Calculated properties

NH₂ adsorbed on amorphous Si₃N₄ with 4.3 F and 4.3 NH per nm², intact molecule, surface coverage 0.86 nm^-2 by r²SCAN+rVV10 (remark: not checked against measurements; one small patch, and a learned potential made the glass; the surface is metastable, as it has a lower form; a bond of the surface opens) => adsorption energy (negative if bound) -1.77 eV
gaseous NbOCl, name: chlorooxoniobium by G0W0@ωB97X-D3(BJ)//ωB97X-D3(BJ) (remark: not checked against measurements) => binding energy of occupied level 7 (counted from the highest, with levels of like energy grouped) 12.7 eV, binding energy of occupied level 8 (counted from the highest, with levels of like energy grouped) 12.9 eV, binding energy of occupied level 9 (counted from the highest, with levels of like energy grouped) 13.2 eV, binding energy of occupied level 10 (counted from the highest, with levels of like energy grouped) 24.0 eV, binding energy of occupied level 11 (counted from the highest, with levels of like energy grouped) 27.2 eV
MgZnO₂ (Pmc21) with 12.5% of the Mg sites occupied by Ge (2.6×10²¹ cm⁻³), non-SOC calculation, ordered alloy host at its undoped r2SCAN lattice constants, periodic neutral impurity array by HSE06 on r²SCAN geometries (remark: not checked against measurements; the host is distorted throughout the cell; the valence band edge is ill-defined) => calculated mean energy of the second-lowest impurity band in the gap (above the valence band edge) 1.76 eV, calculated bottom of the second-lowest impurity band in the gap (above the valence band edge) 1.39 eV, calculated top of the second-lowest impurity band in the gap (above the valence band edge) 1.85 eV, filling of the second-lowest impurity band in the gap 100 %, share on Ge of the second-lowest impurity band in the gap 34 %, share on Ge's neighbors of the second-lowest impurity band in the gap 51 %
Ge4SeS3 (P-1), Al on Ge's site, an ordered alloy, on the 2i site with 3 S neighbours at a mean 2.44 Å by r²SCAN+rVV10 with HSE06 band edges (remark: a charge may not be stable; such peaks were too low in GaN; this method missed its lab check on levels) => emission peak if radiative (hole capture at charge -1) 0.43 eV
clean monoclinic HfO₂(001) surface, surface O atom (bonded to Hf, and to Ge of the adsorbate; 0.6 Å above the adsorbate-free surface's top heavy atom) beside reacted GeH4 (split into GeH3 (on O) and H (on Hf)), adsorbed at an areal density of 0.95/nm² by PBEsol ΔSCF on r²SCAN+rVV10 geometries (remark: its lab check passed, but had no case like this; the surface is metastable, as it has a lower form; other products may be lower) => core-level O 1s binding energy (from the vacuum level of the adsorbate-free surface, calibrated to one measured line) 536.31 eV, core-level O 1s binding-energy shift (relative to the substrate's own line) 0.13 eV
Ti_Ru substitutional defect at the Σ9 (221)[1-10] symmetric tilt GB in RuAl (CsCl type), areal solute density 1/0.80 nm⁻² by RPBE (remark: not checked against measurements; the fracture surfaces are metastable) => Rice-Wang change in the work of separation per solute atom (negative if embrittling) (solute at its most stable site on either fracture surface) -0.46 eV
aqueous cleavage of the Si-O bond of Si-OH at a bridgehead of the cage Si(OSiH2O)3SiH (a cluster model of SiO2) by water (helped by H3PO4), with 3 extra explicit water molecules and 1 M etchant, via an associative route by r²SCAN-D4/SMD//B3LYP-D4 (remark: this method missed its lab check) => Gibbs energy of the reactant complex relative to the separated reactants (25 °C) 9.3 kJ/mol, Gibbs energy of the first transition state relative to the separated reactants (Si-O forms, 25 °C) 65.1 kJ/mol, Gibbs energy of the intermediate relative to the separated reactants (adduct, 25 °C) 55.7 kJ/mol, Gibbs energy of the second transition state relative to the separated reactants (Si-O breaks and 2 H transfers, 25 °C) 65.2 kJ/mol, Gibbs energy of the product complex relative to the separated reactants (25 °C) 22.9 kJ/mol
the gas-phase protolysis SiF2(OH)2 + H2O → SiF(OH)3 + HF by transition-state theory with Eckart tunneling on CCSD(T)//ωB97X-D3(BJ) (remark: the same calculation in ωB97M-V missed its lab check on rates) => log10 of the rate constant in cm³ molecule⁻¹ s⁻¹ (100 °C, high-pressure limit) -29.0, log10 of the rate constant in cm³ molecule⁻¹ s⁻¹ (200 °C, high-pressure limit) -26.0, log10 of the rate constant in cm³ molecule⁻¹ s⁻¹ (300 °C, high-pressure limit) -24.0, log10 of the rate constant in cm³ molecule⁻¹ s⁻¹ (400 °C, high-pressure limit) -22.6
a Ge dangling bond (backed by two Si and one Ge) with added O near the interface of SiO2 on relaxed Si0.5Ge0.5(001), 0.9 Å into the Si0.5Ge0.5 from interface 1 by HISS (remark: one site in one model; the site was built around H, so may be tight; a lower structure may be missing; the passivant also bonds to other atoms; its rebonding leaves an atom further out short of a bond; not checked against measurements) => binding energy (positive if bound) relative to a free O atom (charge +1 before and after) 6.60 eV, binding energy (positive if bound) relative to a free O atom (charge 0 before and after) 6.13 eV, binding energy (positive if bound) relative to a free O atom (charge -1 before and after) 5.65 eV, binding energy (positive if bound) relative to a free O atom (Fermi level at the VBM of Si0.5Ge0.5) 6.28 eV, binding energy (positive if bound) relative to a free O atom (Fermi level at mid-gap of Si0.5Ge0.5) 6.13 eV, binding energy (positive if bound) relative to a free O atom (Fermi level at the CBM of Si0.5Ge0.5) 5.65 eV
In_i point defect near the interface of a-Al₂O₃ on a-InGa₃Zn₂O₈, in a-InGa₃Zn₂O₈, 1.7 Å from interface 1, nearest neighbours 5 O (q = +3) and 3 O + 1 Zn (q = +1) by TASK (remark: one site in one model; includes a wider rearrangement of the stack; not converged with the cell's size; the same calculation in HSE06 missed its lab check) => effective correlation energy U (charge +2) -1.76 eV
wurtzite AlN co-doped with Be (12.5% of cation sites) and Ti (12.5% of cation sites), no applied stress, one quasirandom Al₃₆Be₆Ti₆N₄₈ supercell, lowest-energy route found for polarity inversion of 48 f.u., path unconstrained by r²SCAN (remark: not checked against measurements) => switching barrier 64.0 meV per formula unit
bond cleavage in CH₃CH₂OH* yielding CH₃CHOH* and H* on the (111) facet of Rh after preadsorption of 1.9 C5H4Et per nm², slab cell with a surface area of 1.57 nm² by harmonic transition-state theory on rev-vdW-DF2 (remark: this method missed its lab check on clean surfaces' barriers; any barrier to entering the layer is left out) => log10 of the reaction probability per collision from the gas (300 °C, if the layer doesn't block it) -3.4
one additional S atom incorporated in an amorphous W₂N matrix, in one cell, at the highest saddle of the easiest endless path, with nearby atoms W 2.29, W 2.35, W 2.38, W 2.40, W 2.40, N 2.48, N 2.59 Å away, without zero-point energy by PBEsol on rescaled r²SCAN geometries (remark: not checked against measurements; a site's energy may be too low, if the glass itself settled; the glass itself settled at a saddle, which makes this unsure; a cell of the glass isn't fully settled; the settled glass's own saddles weren't calculated, which makes the barrier unsure; a most stable site has a host atom moved to another place, and a lower one may have been missed; for H in metallic glasses such barriers are mostly above the measured ones; a learned potential made the glass) => activation energy of diffusion 4.11 eV
Si2Cl6 adsorbed on Ge(100)-(2×1), with one OH and one H on each dimer, and every OH on the same side of the row, coverage 0.78 per nm², intact by r²SCAN+rVV10 (remark: partly dissociated, with a bond stretched by over 18%) => shortest bond from adsorbate Si to surface O 1.71 Å, shortest hydrogen bond (O-H···Cl, from the surface's H to the acceptor) 2.53 Å, largest change in Si-Cl bond length on adsorption 0.429 Å, largest change in Si-Si bond length on adsorption 0.016 Å
O interstitial near the interfaces of a HfO₂/SiO₂/Si(001) gate stack, 0.6 Å into the Si from interface 1, the upper (001) face of Si against SiO2, bonded to 2 Si at charge 0 by r²SCAN (remark: one site in one model; shallow levels aren't counted; the defect moves or rebonds away from this site) => stable charge across the gap of Si 0.00 e
a-In–Ga–Zn–O with cation ratio In:Ga:Zn = 3:2:1, H atom (neighbours In at 1.76 Å (which has 4 O), Zn at 2.08 Å (4 O); nearest O at 2.53 and 2.71 Å) at interstitial H (charge -1; as H on metal; nearest metals In at 1.8 Å, Zn at 2.1 Å, Ga at 2.7 Å, Zn at 3.1 Å and Ga at 3.5 Å) by HSE06 on r²SCAN geometries (remark: such values missed their lab check, which had only other elements; a learned potential made the glass; usually not the lowest form at this charge) => quadrupole coupling C_Q of ²H 0.060 MHz, field-gradient asymmetry η 0.16
MoO₂Cl₂/GaN(0001), H on 3/4 of the outermost Ga atoms, coverage 0.95 per nm², reacted: MoO2HCl2 (with H from the surface, on Ga and H) by HSE06-D3//r²SCAN+rVV10 (remark: not checked against measurements; the slab has an unscreened polarization field; other products may be lower) => reactive adsorption energy from the gas (negative if exothermic) -2.72 eV
Nb₄N₃ (No. 139), Ptᵢ diffusion by optB86b-vdW on r²SCAN geometries (remark: not checked against measurements) => migration barrier (within the (001) plane) 3.43 eV, upper bound on the migration barrier (in all three dimensions) 4.05 eV, solution energy at the highest saddle (against bulk Pt) 7.20 eV
interstitial oxygen close to the interface of a-HfO₂ on 1L WS₂, on the a-HfO₂ side, 3.7 Å from interface 2, bonds to Hf: 2 at charge 0, 4 at charge -2 by HSE06+D3(BJ) (remark: one site in one model; a metastable level; the defect moves or rebonds away from this site; its depth differs with its charge; this method missed its lab check; includes rebonding) => mass-weighted displacement ΔQ between the charge states (0/-1) 22.7 amu^½ Å
Ga at the coincidence interface of Cu(111) with bcc Ta(110), substituting on the most open Cu site, one solute atom per 0.78 nm², matched at 14:10 surface cells, rotated by 10.2°, Ta strained by 3.1% and -2.7% by r²SCAN (remark: not checked against measurements; an idealized interface, with no sites tried inside the Ta) => segregation energy from a substitutional site in bulk Cu (negative if bound) -0.17 eV
F-terminated m-ZrO₂(-111) (18.0 F nm⁻²), reaction Zr(OCH3)4* → Zr vacancy + Zr(OCH3)4(g) at a top Zr atom (originally bonded to 6 F; already out on the surface, 6.4 Å from its lattice site), rebuilt surface, 1.33 nm² simulation cell by HSE06-D3(BJ)//r²SCAN+rVV10 (remark: not checked against measurements; includes a rearrangement of the surface; the surface has many rebuilt forms, and lower ones may exist; the surface is metastable, as it has a lower form) => desorption energy of the etch product 3.75 eV
alpha-Al₂O₃, defect pair of copper at an interstitial site and gallium replacing aluminum, charge 0, spin 1/2, about C3 symmetry, nucleus: Ga with 3 O at 1.91 to 1.92 Å and 1 Cu at 2.10 Å, part of the defect and with the most spin by HSE06 (remark: this charge is never the stable one; the isotropic part lacks core polarization) => isotropic ⁶⁹Ga hyperfine coupling a 5852 MHz, axial ⁶⁹Ga hyperfine coupling b (A∥ = a + 2b) 51.8 MHz
Ru₂Al₃ (No. 139), bismuth diffusion via vacancies, starting pair Bi_Ru–V_Ru, lowest pair with Bi at Al's site, elemental or spontaneous-vacancy rich limits, no competing compounds by RPBE on r²SCAN geometries (remark: the same calculation in r2SCAN missed its lab check; an upper bound; diffusion in real samples may be far faster) => activation energy of diffusion with equilibrium vacancies (Ru-rich) 4.91 eV, activation energy of diffusion with equilibrium vacancies (Al-rich) 3.23 eV
entrance-channel complex of the gas-phase Rh(NH₂)F₅ + NH₃ → Rh(NH₂)₂F₄ + HF protolysis, multiplicity: doublet by ωB97X-D3(BJ) (remark: spin-contaminated) => entropy at 298 K and 1 bar relative to the separated reactants -136.6 J/(mol K), F-N distance (additional bond between the two reactants) 2.11 Å, F-N Mayer bond order (additional bond between the two reactants) 0.32, total Hirshfeld charge on the first reactant's atoms -0.48 e, net spin population on the first reactant's atoms 1.76